{"formula": "monoclinic Bi₃SeS₃", "sg": "P2₁/m, no. 11", "case": "Sb_Se center, 1/4 substitution", "xc": "rev-vdW-DF2", "density of states within about 0.4 eV of the Fermi level [states/eV per atom]": 0.299}
{"formula": "alpha-AuTi", "case": "Pd_Au center, 1/16 substitution", "xc": "MS0", "remark": "doubtful: it includes the strain energy of another functional's geometry", "substitution energy [eV]": -0.11}
{"formula": "tetragonal Hg₅Se₂Te₃", "sg": "I4̄m2, no. 119", "xc": "PBEsol", "volume [Å³ per atom]": 32.4}
{"formula": "Cs2CuMnI2Cl4", "sg": "Fmmm", "xc": "r2SCAN+rVV10", "hole mass (harmonic mean over directions) [m_e]": 0.393, "largest spin moment on one atom [μB]": 4.261}
{"formula": "cubic SnCuPdSc", "sg": "F4̄3m, no. 216", "xc": "PBEsol", "formation energy [eV per atom]": -0.66}
{"formula": "cubic InTi₃", "sg": "Fm3̄m, no. 225", "case": "In_Ti⁰ center (next to 4 In and 4 Ti), 32-site supercell, μ_Ti at the Ti-rich limit", "xc": "MACE-MPA-0 (machine-learned potential)", "formation energy [eV]": 0.70}
{"formula": "Ni3GeSi2", "sg": "P21/m", "case": "neutral Ge vacancy, 24-atom cell, from the pure elements", "xc": "MACE-MPA-0 (machine-learned potential)", "formation energy [eV]": 0.89}
{"formula": "cubic HfAu₃NaTe₄", "sg": "P4̄3m, no. 215", "xc": "HSE06", "calculated widest gap near the Fermi level [eV]": 1.418, "calculated gap between filled and empty levels [eV]": 1.418}
{"formula": "monoclinic Nb₃C₂", "sg": "C2/m, no. 12", "xc": "r2SCAN", "density of states within about 0.4 eV of the Fermi level [states/eV per atom]": 0.382}
{"formula": "cubic TaSr₆O₈", "sg": "Fm3̄m, no. 225", "xc": "PBEsol", "density of states within about 0.4 eV of the Fermi level [states/eV per atom]": 0.307}
{"formula": "monoclinic C₃N₂H₄I", "sg": "C2/m, no. 12", "case": "isolated sheet, 2-layer slab", "xc": "HSE06+D3", "cleavage energy [J/m²]": 0.24}
{"formula": "triclinic SnIn₂Ag₈", "sg": "P1̄, no. 2", "case": "V_In⁰ center, 33-site supercell", "xc": "r2SCAN", "density of states within about 0.4 eV of the Fermi level [states/eV per atom]": 0.278}